{"compound": "AgPtPS2", "space_group": "P21/c", "method": "a calculation of effective masses (r2SCAN on HSE06's structure, without spin-orbit coupling)", "splitting between the spin-up and spin-down conduction band minima [eV]": 0.00, "vertical energy gap from the conduction band edge to the next band up [eV]": 0.25, "minimum splitting between the top two valence bands near the VBM [eV]": 0.00, "lowest hole effective mass in any crystal direction [m_e]": 0.92, "m_h* along the heaviest direction [m_e]": 2.73, "magnitude of the exchange splitting of the valence band edge [eV]": 0.00}